Simulation summary

At the MACE-MPA-0 (machine-learned potential) level, Ca₂IrGaO₆ (C2/m, #12) shows a formation energy per atom of -2.07 eV atom⁻¹.

At the r2SCAN+rVV10 level, Ni₂AuAgSn₄ (P2/m, #10) shows a formation energy per atom of -0.15 eV atom⁻¹.

At the mBEEF level, SrLa₃Mg₄ (P4/mmm, #123) shows a formation energy per atom of -0.09 eV atom⁻¹.

At the PBEsol level, Hf₄N (Cmce, #64) shows a formation energy per atom of -0.85 eV atom⁻¹.

At the MS0 level, Tl4SiGeS10 (P1) (remark: doubtful: it includes the strain energy of another functional's geometry) shows a formation energy per atom of -0.21 eV atom⁻¹.

At the HSE06 level, CdS (P3m1) (remark: doubtful: it includes the strain energy of another functional's geometry) shows a formation energy per atom of -0.74 eV atom⁻¹. Experiment gives CdS (ZnS type) a formation enthalpy of -162 kJ/mol.

According to PBEsol, InAl₅PSb₅ (P3m1, #156) has a formation energy per atom of -0.12 eV atom⁻¹.

According to PET-OMAD-S (machine-learned potential), NbS₂ (Pa-3, #205) (remark: doubtful: it includes the strain energy of another functional's geometry) has a formation energy per atom of -0.69 eV atom⁻¹. Measurements on NbS2 (phase not stated) find a formation enthalpy of -356 kJ/mol (298.15 K).

According to vdW-DF2, CoCu₃Al₄ (Cmmm, #65) (remark: doubtful: it includes the strain energy of another functional's geometry) has a formation energy per atom of -0.24 eV atom⁻¹.

At the vdW-DF level, ordered Sc₀.₆Al₀.₄N (I-4m2, #119) (remark: doubtful: it includes the strain energy of another functional's geometry) shows a formation energy per atom of -1.76 eV atom⁻¹.

According to r2SCAN+D3(BJ)-ATM, LaY₄ (R-3m, #166) has a formation energy per atom of 0.04 eV atom⁻¹.

According to r2SCAN, HfNbSi4C6 (Cm) has a formation energy per atom of -0.10 eV atom⁻¹.

At the PBEsol level, Ca8Bi3SbO2 (Amm2) shows a formation energy per atom of -1.61 eV atom⁻¹.

At the MS-B86bl level, Sc₂MnRh₃ (Cmmm, #65) (remark: doubtful: it includes the strain energy of another functional's geometry) shows a formation energy per atom of -0.80 eV atom⁻¹.

At the HSE06 level, UAu2Si2 (I4/mmm) (remark: doubtful: it includes the strain energy of another functional's geometry) shows a formation energy per atom of -0.51 eV atom⁻¹.

At the r2SCAN level, USb (P6₃/mmc, #194) (initial structure: wurtzite) shows a formation energy per atom of -0.39 eV atom⁻¹. Measurements on USb (Fm-3m) find a formation enthalpy of -139 kJ/mol, or -0.718 eV/atom (298.15 K, direct reaction calorimetry).

At the r2SCAN level, FeSb2O6 (P-31c) shows a formation energy per atom of -1.52 eV atom⁻¹.

According to MACE-MPA-0 (machine-learned potential), TlAlO₂ (Ima2, #46) has a formation energy per atom of -2.24 eV atom⁻¹.

According to WC, Sc8Sn4TeSe3 (R-3m) (remark: doubtful: it includes the strain energy of another functional's geometry) has a formation energy per atom of -1.10 eV atom⁻¹.

At the r2SCAN level, CuAl₄Sb₄Te (Cm, #8) (remark: doubtful: it includes the strain energy of another functional's geometry) shows a formation energy per atom of -0.20 eV atom⁻¹.

According to HSE06, ZnY₂Cu₂ (P4/mbm, #127) (remark: doubtful: it includes the strain energy of another functional's geometry) has a formation energy per atom of -0.27 eV atom⁻¹.

At the PBEsol level, ordered ScAs₀.₅Sb₀.₅ (Imma, #74) shows a formation energy per atom of -1.16 eV atom⁻¹.

According to revTPSS, Cd₃AsCl₃ (Pm, #6) (remark: doubtful: it includes the strain energy of another functional's geometry) has a formation energy per atom of -0.66 eV atom⁻¹.

According to MACE-MPA-0 (machine-learned potential), Mg₂Zn₃S₃Te₂ (R3m, #160) has a formation energy per atom of -0.88 eV atom⁻¹.

At the r2SCAN level, AgIn₂LaBi₂ (P-3m1, #164) shows a formation energy per atom of -0.25 eV atom⁻¹.

At the SevenNet-l3i5 (machine-learned potential) level, PdAg3 (P63/mmc) shows a formation energy per atom of -0.06 eV atom⁻¹.

According to r2SCAN, Ni₂AgAl₄ (R3m, #160) has a formation energy per atom of -0.15 eV atom⁻¹.

According to PET-MAD-S 1.6 (machine-learned potential), FrRb2NbTe4 (I-42m) has a formation energy per atom of -1.00 eV atom⁻¹.

At the LAK level, NbGeSi₂O₈ (Pm, #6) (remark: doubtful: it includes the strain energy of another functional's geometry) shows a formation energy per atom of -2.56 eV atom⁻¹.

According to PET-MAD-S 1.6 (machine-learned potential), Mg2AgCl5 (Cmcm) has a formation energy per atom of -1.71 eV atom⁻¹.

According to MACE-MPA-0 (machine-learned potential), a nanosheet of Nb₂MoS₆ has a formation energy per atom of -0.97 eV atom⁻¹.

At the LDA level, Cs₂PbCrCl₆ (Fm-3m, #225) (ferromagnetic) (remark: doubtful: it includes the strain energy of another functional's geometry) shows a formation energy per atom of -1.84 eV atom⁻¹.